Simulation summary

LAK on r²SCAN geometries gives an O atom (bonded to 1 Ga and 3 Zn; to 1 Ga and 2 Zn without the defect; 3.19 Å from the defect) at interstitial H (charge -1; as H on metal; nearest metals Ga at 1.6 Å, Ga at 2.4 Å, Zn at 2.4 Å, Ga at 2.8 Å and Zn at 2.9 Å) in amorphous In-Ga-Zn oxide (In:Ga:Zn = 1:3:2) (remark: such values missed their lab check; a learned potential made the glass; usually not the lowest form at this charge; includes a lasting rearrangement of the glass) a C_Q(¹⁷O) of 3.27 MHz.

LAK on r²SCAN geometries gives an O atom (bonded to 1 In, 2 Ga and 1 Zn; 3.19 Å from the defect) at an O vacancy holding one H (charge -1; as H on metal; the missing O was bonded to 1 In, 2 Ga and 1 Zn; nearest metals Ga at 1.8 Å, In at 2.0 Å, In at 2.2 Å, Zn at 2.5 Å and In at 3.2 Å) in amorphous phase of In-Ga-Zn-O with 1:2:1 cation stoichiometry (remark: such values missed their lab check; a learned potential made the glass; the structure isn't a minimum in HSE06; metals trap two of the electrons, and in HSE06 such forms are almost never as stable as charge +1) a C_Q(¹⁷O) of 1.91 MHz.

HSE06 on r²SCAN geometries predicts that an O atom (bonded to 1 In and 2 Zn; 3.37 Å from the defect) at interstitial H (charge -1; as a hydroxyl; nearest metals Ga at 2.4 Å, Zn at 2.5 Å, Zn at 2.9 Å, Zn at 2.9 Å and Ga at 3.1 Å) in a-InGaZnO₄ model prepared by cooling at 3 K/ps (remark: such values missed their lab check; a learned potential made the glass; metals trap two of the electrons, and in HSE06 such forms are almost never as stable as charge +1; the sign means little, as η is near 1) has a C_Q(¹⁷O) of 4.12 MHz.

HSE06 on r²SCAN geometries gives an O atom (bonded to 2 In, 1 Ga and 1 Zn; 2.62 Å from the defect) at interstitial H (charge +1; as a hydroxyl; nearest metals Ga at 2.5 Å, Zn at 2.6 Å, In at 2.7 Å, In at 2.9 Å and In at 3.1 Å) in amorphous phase of In-Ga-Zn-O with 3:1:1 cation stoichiometry (remark: such values missed their lab check; a learned potential made the glass) a C_Q(¹⁷O) of -3.04 MHz.

HSE06 on r²SCAN geometries gives an O atom (bonded to 1 In and 2 Ga; 3.36 Å from the defect) at an O vacancy holding one H (charge -1; as H on metal; the missing O was bonded to 1 In and 2 Ga; nearest metals Ga at 1.8 Å, In at 2.1 Å, Ga at 2.7 Å, In at 3.2 Å and Zn at 3.3 Å) in amorphous In-Ga-Zn oxide (In:Ga:Zn = 2:1:1) (remark: such values missed their lab check; a learned potential made the glass; it may ionize in a larger cell; metals trap two of the electrons, and in HSE06 such forms are almost never as stable as charge +1; includes a lasting rearrangement of the glass) a C_Q(¹⁷O) of 5.07 MHz.

LAK on r²SCAN geometries predicts that an O atom (bonded to 4 Zn; 3.66 Å from the defect) at an O vacancy (charge 0; the missing O was bonded to 1 In, 1 Ga and 1 Zn; nearest metals In at 1.9 Å, Zn at 2.0 Å, Ga at 2.0 Å, Zn at 3.2 Å and Zn at 3.3 Å) in amorphous phase of In-Ga-Zn-O with 1:1:4 cation stoichiometry (remark: such values missed their lab check; a learned potential made the glass; it may ionize in a larger cell) has a C_Q(¹⁷O) of 2.17 MHz.

HSE06 on r²SCAN geometries predicts that an O atom (bonded to 3 In; 3.85 Å from the defect) at interstitial H (charge +1; as a hydroxyl; nearest metals In at 2.5 Å, In at 2.6 Å, In at 2.7 Å, In at 2.8 Å and In at 3.0 Å) in amorphous In2O3 (remark: such values missed their lab check; a learned potential made the glass; the sign means little, as η is near 1) has a C_Q(¹⁷O) of 4.43 MHz.

r²SCAN predicts that an O atom (bonded to 2 In and 2 Zn; 3.59 Å from the defect) at an O vacancy (charge +2; the missing O was bonded to 1 Ga and 2 Zn; nearest metals Zn at 2.0 Å, Ga at 2.1 Å, Zn at 2.3 Å, In at 3.5 Å and Ga at 3.6 Å) in amorphous phase of In-Ga-Zn-O with 4:2:3 cation stoichiometry (remark: such values missed their lab check; a learned potential made the glass) has a C_Q(¹⁷O) of 3.05 MHz and an asymmetry parameter η of the electric field gradient tensor of 0.86.